Computed values

a (11$\bar{2}$0)-oriented As$_2$K$_3$Na$_2$Rb surface [P3m1] (t$_{film}$ = 10.6 Å) was studied in HLE16, where its calculated band-gap energy equals 0.68 eV.
A nanosheet of tetragonal Y₂O₂BrI [P4mm] (2-layer slab) was studied in rVV10, where its m$_h$* (harmonic average over directions) equals 0.503 m₀.
The (11-20) surface of TlMnSbI6 [P312] (3.8 Å film) was studied in r2SCAN, where its specific surface energy equals 0.13 J/m^2.
A neutral Te vacancy (site 7 of 7) in CdHg6Te7 [Cm] (42-atom cell) was studied in MN15, where its calculated largest gap near E$_F$ equals 0.864 eV and its calculated energy separation between the highest filled and lowest empty states equals 0.864 eV.
A neutral vacant Y site in Fe$_4$Ga$_4$Y$_3$ [I$\bar{4}$2m] (33-atom supercell) was studied in SCAN+rVV10 (remark: doubtful: the cells may differ in a second way, such as a distortion that only some of them made, so their differences needn't come from the stated change), where its net spin magnetization integrated over the cell equals 27.08 μ_B and its highest spin magnetic moment among all atomic sites equals 2.507 μ_B.
Within r2SCAN, Nb$_2$SnTi [P4$_2$/mmc] is found to have a cell length a of 5.236 Å and a unit-cell edge length c of 5.370 Å.
Within PBEsol, Ba replacing Nb in niobium monosulfide [P3m1] (1 out of 18) is found to have a substitutional energy of 2.57 eV.
BaAg2InSe4 [I-42m] was studied in r2SCAN+D3(BJ)-ATM+SOC, where its N(E) within ~0.2 eV of E$_F$ equals 0.330 states/eV per atom.
Ag$_4$HfW$_4$Zr$_3$ [I4mm] was studied in HSE06, where its calculated band-gap energy equals 0.00 eV.
Within LDA, a (11$\bar{2}$0)-oriented zirconium carbosulfide MAX phase surface [P6$_3$/mmc] (t$_{film}$ = 8.5 Å) is found to have a N(E) within ~0.2 eV of E$_F$ of 0.479 states/eV per atom.
Within HSE06, neutral antisite Al on the Pt sublattice in Al$_3$Ca$_2$Pt [P6$_3$/mmc] (36-atom supercell) is found to have a N(E) within ~0.4 eV of E$_F$ of 0.267 states/eV per atom.
a (100)-oriented InPt$_4$ surface [I4/m] (t$_{film}$ = 12.5 Å) was studied in r2SCAN, where its N(E) within ~0.2 eV of E$_F$ equals 0.800 states/eV per atom.
Within PBEsol, a neutral vacant Zn site (site 1 of 3) in Mg$_2$O$_7$Zn$_5$ [Imm2] (28-atom supercell) (remark: doubtful: the moment doesn't fit the electron count, so bands are partly filled on this k-mesh) is found to have a net spin magnetization integrated over the cell of 1.856 μ_B and a highest spin magnetic moment among all atomic sites of 0.315 μ_B.
a (100)-oriented Cu$_2$SiTe$_3$ surface [Imm2] (t$_{film}$ = 4.2 Å) was studied in r2SCAN, where its calculated band-gap energy equals 0.87 eV.
Neutral antisite Te on the Ga sublattice in GaIn$_2$SeTe$_2$ [I4mm] (30-atom supercell) was studied in PBEsol, where its N(E) within ~0.4 eV of E$_F$ equals 0.415 states/eV per atom.
Within PBEsol, a neutral vacant Zn site (site 3 of 3) in AlAu$_3$Ca$_2$Zn$_4$ [P$\bar{4}$m2] (30-atom supercell) is found to have a N(E) within ~0.4 eV of E$_F$ of 0.420 states/eV per atom.
Within PET-MAD-S 1.6 (machine-learned potential), a (001)-oriented Pd$_2$Ta surface [I4/mmm] (t$_{film}$ = 12.5 Å) is found to have a specific surface energy of 2.00 J/m^2.
a (110)-oriented Cr$_2$FeSe$_4$ surface [C2/m] (t$_{film}$ = 6.8 Å) was studied in HSE06 (remark: doubtful: the run may have ended in a false, metastable or unconverged electronic or spin state), where its calculated band-gap energy equals 0.00 eV.
A thin film exposing the (110) face of AlFeHfRh (thickness ~9 Å, In replacing the outermost Al atoms) was studied in HSE12 (remark: doubtful), where its electron work function equals 4.16 eV.
Y3Cu9ZnGa5 [R32] (middle pair) was studied in PET-OMat-S (machine-learned potential), where its E$_{int}$ of the pair (< 0 for attraction) equals -0.020 eV.
a (110)-oriented La$_3$RhSe$_2$ surface [I4/mmm] (t$_{film}$ = 12.1 Å) was studied in r2SCAN+SOC, where its N(E) within ~0.2 eV of E$_F$ equals 0.561 states/eV per atom.
CoMg$_4$Rh$_3$Si$_2$ [Amm2] was studied in HSE06 (remark: doubtful: it includes the strain energy of another functional's geometry), where its ΔE$_f$ equals -0.60 eV atom⁻¹.
Within PBEsol, a neutral vacant Y site in Cu$_6$Ge$_2$Y [P4/mmm] (36-atom supercell) is found to have a N(E) within ~0.4 eV of E$_F$ of 0.345 states/eV per atom.
HfPd9Bi2 [P4/mmm] was studied in optB88-vdW, where its N(E) within ~0.4 eV of E$_F$ equals 0.483 states/eV per atom.